Calculated properties

B2GP-PLYP-D3(BJ)//ωB97X-D3(BJ) gives the formation of the ZrH<sub>3</sub>⁺/SH⁻ ion pair in electron collisions with free ZrH<sub>3</sub>(SH) molecules (remark: not checked against measurements) a thermochemical threshold energy at 0 K of 9.33 eV. PBE0-D3(BJ)//ωB97X-D3(BJ) predicts that the gas-phase ion-pair formation e⁻ + CF2=CFCH=CH2 → CF2CFCHCH⁺ (rearranged) + H⁻ + e⁻ (parent molecule: 1,1,2-trifluoro-1,3-butadiene) (remark: not checked against measurements) has a thermochemical threshold energy at 0 K of 11.25 eV. B2GP-PLYP-D3(BJ)//ωB97X-D3(BJ) gives e + Co(CO)<sub>2</sub>(NO)(N<sub>2</sub>) → CO + Co(CO)(NO)(N<sub>2</sub>)+ + 2e (dissociative ionization, gas phase) (remark: not checked against measurements) a thermochemical threshold energy at 0 K of 8.52 eV. r²SCAN-D4//ωB97X-D3(BJ) predicts that the gas-phase electron-impact dissociative ionization InHF + e⁻ → F⁺ + InH + 2e⁻ (remark: not checked against measurements) has a thermochemical threshold energy at 0 K of 21.34 eV. r²SCAN-D4//ωB97X-D3(BJ) predicts that dissociative electron attachment to gas-phase NbO(OH)<sub>2</sub> forming OH⁻ and NbO(OH) (remark: not checked against measurements) has a thermochemical threshold energy at 0 K of 3.65 eV. ωB97M-V//ωB97X-D3(BJ) gives the gas-phase dissociative electron attachment e⁻ + V(NMe2) → V⁻ + NMe2 (remark: not checked against measurements) a thermochemical threshold energy at 0 K of 2.33 eV. ωB97M-V//ωB97X-D3(BJ) gives PH<sub>2</sub>⁻ formation by electron attachment to gas-phase PH<sub>3</sub> with loss of a neutral hydrogen atom (remark: not checked against measurements) a thermochemical threshold energy at 0 K of 2.28 eV. ωB97M-V//ωB97X-D3(BJ) gives the gas-phase dissociative ionization e⁻ + GeMe3(OtBu) → GeMe3 + OtBu⁺ (rearranged) + 2 e⁻ (remark: not checked against measurements) a thermochemical threshold energy at 0 K of 9.84 eV. ωB97M-V//ωB97X-D3(BJ) predicts that the gas-phase electron-impact dissociative ionization e + RhH(PF<sub>3</sub>)<sub>2</sub> → Rh(PF<sub>3</sub>)<sub>2</sub>⁺ + H + 2e (remark: not checked against measurements) has a thermochemical threshold energy at 0 K of 10.29 eV. r²SCAN-D4//ωB97X-D3(BJ) gives the gas-phase dissociative ionization e⁻ + GeHCl → GeH⁺ + Cl + 2 e⁻ (remark: not checked against measurements) a thermochemical threshold energy at 0 K of 12.07 eV. B2GP-PLYP-D3(BJ)//ωB97X-D3(BJ) predicts that the gas-phase ion-pair formation e⁻ + AlH(OMe) → Al(OMe)⁺ + H⁻ + e⁻ (remark: not checked against measurements) has a thermochemical threshold energy at 0 K of 9.52 eV. B2GP-PLYP-D3(BJ)//ωB97X-D3(BJ) gives the gas-phase dissociative ionization e⁻ + IrCp(CO)(PF3) → IrCp(CO)⁺ + PF3 + 2 e⁻ (remark: not checked against measurements) a thermochemical threshold energy at 0 K of 10.18 eV. PBE0-D3(BJ)//ωB97X-D3(BJ) gives the gas-phase ion-pair formation e⁻ + PdF4 → PdF3⁺ + F⁻ + e⁻ (remark: not checked against measurements; a ground state's spin is unsure) a thermochemical threshold energy at 0 K of 10.93 eV. CCSD(T)//ωB97X-D3(BJ) predicts that the electron-induced dipolar dissociation of gaseous CHBrI<sub>2</sub> into Br⁻ and CHI<sub>2</sub>⁺ (remark: not checked against measurements) has a thermochemical threshold energy at 0 K of 6.93 eV. PBE0-D3(BJ)//ωB97X-D3(BJ) gives the gas-phase dissociative electron attachment e⁻ + SiCl2(NCMe) → SiCl2⁻ + MeCN (NCMe: acetonitrile) (remark: not checked against measurements) a thermochemical threshold energy at 0 K of -0.79 eV. r²SCAN-D4//ωB97X-D3(BJ) gives the gas-phase dissociative electron attachment e⁻ + ZnEtBr → ZnEt⁻ + Br (remark: not checked against measurements) a thermochemical threshold energy at 0 K of 3.40 eV.